bare Cu(111) versus amorphous SiO2 with 4.1 OH per nm², initial uptake of (cyclopentadienyl)tris(dimethylamido)hafnium after the inhibitor 1,2,4-triazole (100 Pa; a full layer wherever it stays), precursor at 10 Pa | transition-state theory on r²SCAN+rVV10 (no better than guessing on published processes) (remark: this method missed its lab check on sticking probabilities; first steps on ideal surfaces, not a film's selectivity; one patch of a glass that a learned potential made; the limits are for a further step that takes 1 s or no time; the slab has a lower form; this approach missed its lab check on selectivity; uptake on Cu(111) is rough) | lower bound on the orders of magnitude by which uptake is faster on Cu(111) than on SiO2 at 150 °C -5.5 | upper limit of the log10 uptake-rate ratio Cu(111)/SiO2 at 150 °C 0.0
a-InGaO (In:Ga = 1:5), In atom (bonded to 6 O; 2.57 Å from the defect) at interstitial H (charge -1; as a hydroxyl; nearest metals Ga at 2.5 Å, In at 2.6 Å, Ga at 2.7 Å, Ga at 3.0 Å and Ga at 3.1 Å) | DFT (r2SCAN) (remark: such values missed their lab check, which had only other elements; a learned potential made the glass; metals trap two of the electrons, and in HSE06 such forms are almost never as stable as charge +1) | quadrupole coupling constant C_Q of ¹¹⁵In 55 MHz | electric-field-gradient (EFG) asymmetry η 0.55
polar o-ZrO2 with 6.25% of the cations replaced by Ti, polar-phase (001) in-plane lattice, ε∥ = -1%, this phase in its lowest-energy epitaxial orientation, single quasirandom Zr30Ti2O64 supercell | HSE06 on r²SCAN+rVV10 geometries (remark: not checked against measurements) | top of the occupied states relative to that of the polar orthorhombic Pca2_1 film, anion-aligned 0.00 eV | conduction band minimum relative to that of the polar Pca21 film (aligned at the anions) 0.00 eV
m-HfO2, nickel atom occupying a hafnium lattice site (NiHf), charge +2, spin 1, about C1 symmetry, nucleus: O with 1 Ni at 2.01 Å and 3 Hf at 2.19 to 2.58 Å, 2.96 Å from the atom with the most spin | hybrid DFT (HSE06) (remark: a lower, rearranged state exists) | smallest-magnitude principal value of the ¹⁷O hyperfine tensor -0.35 MHz | ¹⁷O principal hyperfine coupling constant (middle by magnitude) -2.81 MHz | largest-magnitude principal value of the ¹⁷O hyperfine tensor -20.5 MHz | core-polarisation term of the isotropic ¹⁷O HFCC 6.24 MHz
TiN (100), bare, reaction [Cl]* + Ru(EtCp)2 → EtCp* + [Cl]Ru(EtCp) (Ru(EtCp)2 = bis(ethylcyclopentadienyl)ruthenium) at a full inhibitor layer of chlorotrimethylsilane (bound by SiMe3Cl → SiC3H9* + Cl*; 2.2 per nm²), supercell area of 1.78 nm² | optB88-vdW//r²SCAN+rVV10 (remark: not checked against measurements; from a constrained structure, not a true saddle; the reference layer relaxed to a lower form) | TS energy relative to separated reactants 2.47 eV | Ea from the adsorbed state 3.47 eV
ZrO2:(Y,Ta) in the polar Pca2₁ phase, on 3.12% and 3.12% of cation sites respectively, unstressed, one Zr30YTaO64 special quasi-random structure, single-domain, long axis labelled 1, positive 3 along the polarization relative to the fluorite parent phase | DFT (r2SCAN) (remark: not checked against measurements) | piezoelectric modulus e33 -1.52 C/m² | piezoelectric modulus e31 -2.07 C/m² | piezoelectric modulus e32 -1.90 C/m² | piezoelectric modulus e15 -0.32 C/m² | piezoelectric modulus e24 0.75 C/m²
bare Si(001)-2×1, band of the umbrella of GeH3 bonded to Ge (one mode per cell) at the reacting site after the step GeH4(g) → GeH3* + H* (at neighbouring atoms of two dimers in one row (bare Si and bare Ge)), simulation cell of 2.4 nm² | r²SCAN+rVV10 (remark: not checked against measurements; this method's intensities are noisy on Si and Ge, and weak ones by twofold or more; the product may have lower forms) | absolute IR intensity A per cell (E-field perpendicular to the surface) 130 km/mol
otherwise hydrogen-covered silicon (001)-(2×1) surface, reaction SiHCl3(g) → SiHCl2* + Cl* (dissociative adsorption; SiHCl2 goes to the Ge atom and Cl to the Si atom) at the two atoms of one dimer (bare Si and bare Ge), surface supercell of 2.36 nm² | r²SCAN+rVV10 (remark: not checked against measurements) | precursor-state adsorption energy before reaction (negative = bound) -0.39 eV | reaction energy from separated reactants to product -2.19 eV
*AlH2Cl → *AlH2 + *Cl on the Al/Sc-terminated Al3Sc(111) facet | r²SCAN+rVV10//rev-vdW-DF2 (remark: the same calculation in rev-vdW-DF2 missed its lab check; the saddle has no imaginary mode on a rigid slab) | activation energy from the adsorbed reactant 0.12 eV | saddle-point energy with respect to the gaseous reactant -1.78 eV
amorphous InGaZnO4 of low density (4.75 g/cm³), O atom (bonded to 1 In, 1 Ga and 1 Zn; 2.87 Å from the defect) at an O vacancy holding one H (charge +1; as H on metal; the missing O was bonded to 1 In and 2 Ga; nearest metals In at 2.0 Å, Ga at 2.7 Å, Ga at 2.9 Å, Zn at 3.2 Å and Zn at 3.3 Å) | HSE06 on r²SCAN geometries (remark: such values missed their lab check; a learned potential made the glass; includes a lasting rearrangement of the glass) | ¹⁷O C_Q 5.37 MHz
gas-phase EI fragmentation pathway SiOBr + e⁻ → SiO + Br⁺ + 2e⁻ | r²SCAN-D4//ωB97X-D3(BJ) (remark: not checked against measurements) | thermochemical reaction threshold ΔE(0 K) 13.44 eV
freestanding (110)-oriented rutile GeO2 (P42/mnm) film 2 cation layers thick, clean surface | r²SCAN+rVV10 (remark: not checked against measurements; the k-mesh can miss a band edge) | mean electron affinity χ of the two faces, referenced to the bulk conduction band minimum 5.80 eV
Co at the Σ9 (114)[1-10] symmetric tilt grain boundary in bcc W, taking the place of tungsten atoms, 2.35 solute atoms per square nanometre | DFT-PBEsol (remark: the functionals differ on the solute's moment) | Co solute magnetic moment 0.00 μ_B
chlorine transfer to the surface (MoCl5* → MoCl4* + Cl*) on tetragonal MoSi2(112) with Si termination and an initial Si adatom density of 16.9 nm⁻², A = 1.24 nm² | RPBE//rev-vdW-DF2 (remark: the surface itself rearranges; the layer rearranges into a lower form than its reference; the layer has a lower arrangement that the search missed; counts from the reactant's rearranged layer; the top may be too high, as its layer is in a higher form than the reactant's) | activation energy from the adsorbed reactant 0.75 eV
SiCl3_ad → SiCl2_ad + Cl_ad on IrSi (011) (Si-terminated, axes b < a < c) | harmonic transition-state theory on rev-vdW-DF2 (remark: this method missed its lab check on barriers) | lg(k_fwd/s⁻¹) at 200 °C 12.5 | lg(k_fwd/s⁻¹) at 300 °C 12.5 | lg(k_fwd/s⁻¹) at 400 °C 12.6 | log10 of the reverse rate constant in s⁻¹ at 300 °C, per site at unit coverages 6.5
the aqueous cleavage of the In-O bond of In(OH)2(H2O)-OSn(OH)3 (a cluster model of an oxide of In, Ga, Zn or Sn, such as IGZO or ITO) by HCl, 3 further explicit waters, etchant at 1 mol/L, its parts already together, a path on which the metal first binds the new group | ωB97M-V/SMD//B3LYP-D4 (remark: this method missed its lab check; includes the metal's uptake of water; the metal may hold too few waters; forms with a further bridge, which can be much lower, were left out) | electronic energy of the reactant complex relative to the isolated reactants -203.2 kJ mol⁻¹ | electronic energy of transition state 1 (indium–chlorine bond formation) referenced to the infinitely separated reactants -174.1 kJ mol⁻¹ | reaction intermediate electronic energy (bond not yet cleaved, incoming non-water group coordinated to the metal, zero at infinitely separated reactants) -225.1 kJ mol⁻¹ | electronic energy of the indium–oxygen bond cleavage transition state (TS2) referenced to the infinitely separated reactants -192.5 kJ mol⁻¹ | relative electronic energy of the product complex (separated reactants set to zero) -192.3 kJ mol⁻¹
SiF2CH3* fragmentation step giving CH3* + SiF2* on an Ru(0001) slab | optB88-vdW//rev-vdW-DF2 (remark: the same calculation in rev-vdW-DF2 missed its lab check) | activation energy from the adsorbed reactant 0.36 eV
CaTiO3 (perovskite, 8 f.u. cell, 4 La in place of Ca, 4 Ga in place of Ti), one SQS realization, zero-stress geometry, s.g. P1, a ≤ b ≤ c in pseudocubic notation | DFT-PBEsol (remark: the same calculation in r2SCAN+rVV10 missed its lab check; the perovskite cell's tilts and polarity may come from its cation order; the cell is polar, so this may be a frozen ferroelectric's response) | ω_soft (E ∥ a) 70 cm-1 | frequency of the soft mode polarized along b 70 cm-1 | polar soft-mode frequency ωSM along c 216 cm-1 | soft-mode share of the a-axis lattice permittivity 0.17 | soft-mode fraction of the ionic dielectric constant along b 0.62 | proportion of the ionic dielectric response along c arising from the soft phonon 0.25
tetragonal (P42/nmc) Hf0.5Zr0.5O2 with Er on 12.5% of the cation sites and compensating vacancies on 3.12% of the O sites, stress-free, one quasi-random Hf14Zr14Er4O62 cell | DFT (LDA) (remark: not checked against measurements) | average ion-clamped dielectric constant ε∞ 5.25
a-InZnO (In:Zn = 1:3), O atom (bonded to 1 In and 3 Zn; 2.73 Å from the defect) at interstitial H (charge -1; as H on metal; nearest metals Zn at 1.7 Å, Zn at 1.7 Å, Zn at 2.9 Å, In at 2.9 Å and Zn at 3.1 Å) | HSE06 on r²SCAN geometries (remark: such values missed their lab check; a learned potential made the glass; usually not the lowest form at this charge; the sign means little, as η is near 1) | ¹⁷O C_Q -2.46 MHz
the aqueous cleavage of the Si-O bond of Si(OSiH3)(OH)2-OSiH3 (a cluster model of SiO2) by HF, 1 further explicit water, etchant at 1 mol/L, associative path | ωB97M-V/SMD//B3LYP-D4 (remark: this method missed its lab check) | electronic part (gas phase) of the Gibbs activation barrier at 25 °C 19.4 kJ mol⁻¹ | ΔΔG‡_solv (continuum model, 25 °C) -0.7 kJ mol⁻¹ | zero-point energy contribution to the Gibbs free energy of activation at 25 °C 8.3 kJ mol⁻¹ | thermal correction to ΔH‡ at 25 °C (ZPE not included) -4.1 kJ mol⁻¹ | −TΔS contribution to ΔG‡ at 25 °C 54.7 kJ mol⁻¹
hexagonal Ag5 Ba1 in #191, monocrystalline with (0001) top facet, current flow along [11-20], zero surface specularity | r²SCAN + a Boltzmann size-effect model (remark: not checked against measurements; its bulk resistivity comes from a calculation that missed its lab check) | resistivity of a 5 nm wide square wire at 295 K 77.4 μΩ·cm | resistivity of a 10 nm wide square wire at 295 K 58.3 μΩ·cm | resistivity of a 20 nm wide square wire at 295 K 47.9 μΩ·cm
amorphous Al2O3 with 7.2 F/nm², ligand transfer F* + SiCl2(CH3)2 → Cl* + SiFCl(CH3)2, which hands Cl to a top Al atom (originally bonded to 2 O and 2 F), cell area 1.11 nm² | r²SCAN+rVV10 (remark: this method missed its lab check on barriers; one patch of a glass that a learned potential made; the barrier may be largely the molecule's release from another site; the surface is metastable, as it has a lower form) | intrinsic activation energy (relative to the adsorbed reactant) 0.77 eV | TS energy relative to separated reactants 0.01 eV | reverse activation barrier relative to the adsorbed products 0.92 eV
a-GaZnO (Ga:Zn = 2:1), Ga atom (bonded to 4 O; 2.20 Å from the defect) at interstitial H (charge +1; as a hydroxyl; nearest metals Ga at 2.2 Å, Ga at 2.3 Å, Ga at 2.6 Å, Ga at 2.8 Å and Ga at 3.4 Å) | DFT (r2SCAN) (remark: such values missed their lab check; a learned potential made the glass) | ⁷¹Ga C_Q -16.0 MHz | electric-field-gradient (EFG) asymmetry η 0.48
non-crystalline In–Ga–Zn oxide with [In]:[Ga]:[Zn] = 1:4:1, O atom (neighbours Ga at 1.81 Å (which has 3 O), Ga at 2.09 Å (5 O), In at 2.09 Å (5 O); 3.63 Å from the defect) at interstitial H (charge 0; as a hydroxyl; nearest metals Ga at 2.1 Å, Ga at 2.4 Å, Zn at 2.4 Å, Ga at 2.6 Å and Ga at 3.3 Å) | DFT (r2SCAN) (remark: not checked against measurements; a learned potential made the glass; it may ionize in a larger cell; this form is never the stable one in HSE06) | ¹⁷O isotropic hyperfine coupling constant -48.2 MHz | smallest-magnitude principal value of the ¹⁷O hyperfine tensor -32.5 MHz | principal ¹⁷O hyperfine coupling constant of intermediate magnitude -33.3 MHz | ¹⁷O hyperfine principal value (largest in magnitude) -78.7 MHz
monoclinic Al7 B1 N8 in #8, chlorine in an interstitial position (Cl_i), ordered phase of the alloy, optimal growth conditions for incorporation, Cl chemical potential -1.63 eV relative to its elemental reference | r²SCAN with HSE06 band edges (remark: a lower state may be missing; the host itself is unstable; the chemical potentials are unsure; an unsure finite-size correction; not checked against measurements) | defect formation energy of the +4 charge state for EF at the valence band edge 0.33 eV
Mo(110)/a-Al2O3/Mo(110) stack with 6.2 extra O atoms per nm², model's 4 Mo atoms bonded to eight Mo and one O in the electrode in a stack | PBEsol on r²SCAN geometries (remark: atoms' shifts narrowly missed their lab check; one small model of the interface; the stack has a lower, rebuilt form) | average initial-state Mo 3d core-electron binding energy shift (ΔCEBE) from the mean line in the electrode interior 0.06 eV | minimum initial-state contribution to the Mo 3d binding-energy shift, measured from the mean line inside the electrode 0.01 eV | maximum initial-state Mo 3d binding energy minus the mean value inside the electrode 0.10 eV
magnesium interstitial in methylated silica glass (SiCOH) with two methyls per three silicon atoms, q = +2, midgap Fermi level, mean over the most stable site in each supercell | HSE06 on r²SCAN geometries (remark: not checked against measurements; the glass is a bond-switching model) | solution energy with a gas-phase Mg atom as reference -1.44 eV
cubic As1 In1 in #216, tensile axis ∥ [110], all other σij = 0 | RPBE (remark: the same calculation in r2SCAN missed its lab check) | ideal tensile strength σ_ideal at the first Cauchy stress maximum 7.87 GPa
gaseous CoCl2(tmeda), tmeda: tetramethylethylenediamine | ωB97M-V//PBE0-D3(BJ) | spin multiplicity 2S+1 of the electronic ground state 4
Ni segregated at the Σ9 (114)[1-10] symmetric tilt grain boundary in bcc Mo, solute concentration at the boundary of 1 atom/0.84 nm² | DFT-PBEsol (remark: the same calculation in r2SCAN missed its lab check) | lowest segregation energy, referenced to a substitutional site in bulk Mo (negative values favour segregation) -1.45 eV
amorphous In-Ga-Zn oxide (In:Ga:Zn = 2:1:3), O atom (bonded to 3 In and 1 Ga; to 2 In and 1 Ga without the defect; 2.34 Å from the defect) at an O vacancy holding two H (charge +2; as one H on metal and a hydroxyl; the missing O was bonded to 1 In and 3 Zn; nearest metals Zn at 1.7 Å, Zn at 2.2 Å, Zn at 2.2 Å, In at 2.5 Å and Zn at 3.0 Å) | DFT (r2SCAN) (remark: such values missed their lab check; a learned potential made the glass) | ¹⁷O C_Q 2.76 MHz | electric-field-gradient (EFG) asymmetry η 0.89